Sc3P2Se (space group I4/mmm) / DFT (r2SCAN) / nearest-neighbour bond length d(Sc–P): 2.62 Å / nearest-neighbour bond length d(Sc–Se): 2.68 Å
Y4Rh9Ge5 (space group R-3m) / DFT (r2SCAN) / nearest-neighbour bond length d(Rh–Ge): 2.46 Å / nearest-neighbour bond length d(Y–Rh): 3.07 Å / nearest-neighbour bond length d(Y–Ge): 3.20 Å
Rb5CuO2Te (space group P4/mmm) / r²SCAN+rVV10 / nearest-neighbour bond length d(Cu–O): 1.78 Å / nearest-neighbour bond length d(Rb–O): 2.79 Å / nearest-neighbour bond length d(Rb–Te): 3.74 Å
Y3Ni4Ga4 (space group I-43m) / DFT (r2SCAN) / nearest-neighbour bond length d(Ni–Ga): 2.27 Å / nearest-neighbour bond length d(Y–Ga): 2.99 Å
YPt6In (space group P4/mmm) / DFT (r2SCAN) / nearest-neighbour bond length d(Pt–In): 2.83 Å / NN Pt–Pt separation: 2.83 Å / nearest-neighbour bond length d(Y–Pt): 2.88 Å
Zr6IrGe2 (space group P-62m) / DFT (r2SCAN) / nearest-neighbour bond length d(Zr–Ir): 2.67 Å / nearest-neighbour bond length d(Zr–Ge): 2.87 Å
Ba4Pd2Al3 (space group C2/m) / DFT (r2SCAN) / nearest-neighbour bond length d(Pd–Al): 2.55 Å / nearest-neighbour bond length d(Ba–Pd): 3.30 Å / nearest-neighbour bond length d(Ba–Al): 3.46 Å
CoIn3 (space group Pnma) / DFT (r2SCAN) / nearest-neighbour bond length d(Co–In): 2.67 Å
Na3CeHo2S6 (space group C2/m) / DFT (r2SCAN) / nearest-neighbour bond length d(Ho–S): 2.74 Å / nearest-neighbour bond length d(Ce–S): 2.84 Å / nearest-neighbour bond length d(Na–S): 2.87 Å
SrBiBS4 (space group P21/m) / DFT (r2SCAN) / nearest-neighbour bond length d(B–S): 1.91 Å / nearest-neighbour bond length d(Bi–S): 2.70 Å / nearest-neighbour bond length d(Sr–S): 3.00 Å
LiTh2Si2 (space group P4/mbm) / DFT (r2SCAN) / NN Si–Si separation: 2.39 Å / nearest-neighbour bond length d(Li–Si): 2.97 Å / nearest-neighbour bond length d(Th–Si): 3.03 Å
La2CuGa3Al4 (space group P-4m2) / DFT (r2SCAN) / nearest-neighbour bond length d(Cu–Al): 2.52 Å / nearest-neighbour bond length d(Ga–Al): 2.52 Å / nearest-neighbour bond length d(La–Ga): 3.30 Å
CuBSe2 (space group C2/m) / DFT (r2SCAN) / NN B–B separation: 1.67 Å / nearest-neighbour bond length d(B–Se): 2.06 Å / nearest-neighbour bond length d(Cu–Se): 2.38 Å
Rb2AgPSe4 (space group P-1) / r²SCAN+rVV10 / nearest-neighbour bond length d(P–Se): 2.19 Å / nearest-neighbour bond length d(Ag–Se): 2.57 Å / nearest-neighbour bond length d(Rb–Se): 3.36 Å
TaRu3Al2 (space group P4/mmm) / DFT (r2SCAN) / nearest-neighbour bond length d(Ru–Al): 2.59 Å / nearest-neighbour bond length d(Ta–Ru): 2.66 Å
C15H14BrMnN2O3S (space group P-1) / r²SCAN+rVV10 / nearest-neighbour bond length d(Mn–Br): 2.56 Å
KLi2Ga2Ge2 (space group R-3m) / DFT (r2SCAN) / nearest-neighbour bond length d(Ga–Ge): 2.55 Å / nearest-neighbour bond length d(Li–Ga): 2.61 Å / nearest-neighbour bond length d(K–Ge): 3.45 Å
Zn4B6O12Se (space group I-43m) / DFT (r2SCAN) / nearest-neighbour bond length d(B–O): 1.48 Å / nearest-neighbour bond length d(Zn–O): 1.96 Å / nearest-neighbour bond length d(Zn–Se): 2.36 Å
Rb3AuCl2 (space group I4/mmm) / r²SCAN+rVV10 / nearest-neighbour bond length d(Rb–Cl): 3.26 Å / nearest-neighbour bond length d(Rb–Au): 3.32 Å
MnIr2 (space group Cm) / DFT (r2SCAN) / nearest-neighbour bond length d(Mn–Ir): 2.64 Å / NN Ir–Ir separation: 2.66 Å
HoRh6Ge4 (space group P-6m2) / DFT (r2SCAN) / nearest-neighbour bond length d(Rh–Ge): 2.45 Å / nearest-neighbour bond length d(Ho–Ge): 3.09 Å
CsTlPaBr6 (space group P-31c) / r²SCAN+rVV10 / nearest-neighbour bond length d(Pa–Br): 2.80 Å / nearest-neighbour bond length d(Tl–Br): 3.32 Å / nearest-neighbour bond length d(Cs–Br): 3.63 Å
MoSCl (space group F-43m) / DFT (r2SCAN) / nearest-neighbour bond length d(Mo–S): 2.33 Å / nearest-neighbour bond length d(Mo–Cl): 2.65 Å
ZrCuAs2 (space group I4/mmm) / DFT (r2SCAN) / nearest-neighbour bond length d(Cu–As): 2.52 Å / NN As–As separation: 2.64 Å / nearest-neighbour bond length d(Zr–As): 2.80 Å
ThH2Se (space group Pmmn) / DFT (r2SCAN) / nearest-neighbour bond length d(Th–H): 2.29 Å / nearest-neighbour bond length d(H–Se): 2.77 Å
Ba6Ag5Zn (space group Cmmm) / DFT (r2SCAN) / nearest-neighbour bond length d(Ba–Ag): 3.49 Å / nearest-neighbour bond length d(Ba–Zn): 3.51 Å
Ti2Ga (space group P63/mmc) / DFT (r2SCAN) / nearest-neighbour bond length d(Ti–Ga): 2.61 Å / NN Ti–Ti separation: 2.73 Å
LaCuTe2 (space group P21/c) / r²SCAN+rVV10 / nearest-neighbour bond length d(Cu–Te): 2.54 Å / nearest-neighbour bond length d(La–Te): 3.18 Å
LaNi5Zn7 (space group Imm2) / DFT (r2SCAN) / nearest-neighbour bond length d(Ni–Zn): 2.45 Å / NN Ni–Ni separation: 2.47 Å / NN Zn–Zn separation: 2.55 Å / nearest-neighbour bond length d(La–Zn): 2.89 Å
Sc2ZrPt3 (space group Cmmm) / DFT (r2SCAN) / nearest-neighbour bond length d(Zr–Pt): 2.85 Å / nearest-neighbour bond length d(Sc–Pt): 2.86 Å
Ra4CaU3O12 (space group C2/m) / r²SCAN+U / nearest-neighbour bond length d(U–O): 2.09 Å / nearest-neighbour bond length d(Ca–O): 2.33 Å / nearest-neighbour bond length d(Ra–O): 2.86 Å
Rb2HfS4 (space group Pbca) / r²SCAN+rVV10 / NN S–S separation: 2.11 Å / nearest-neighbour bond length d(Hf–S): 2.47 Å / nearest-neighbour bond length d(Rb–S): 3.16 Å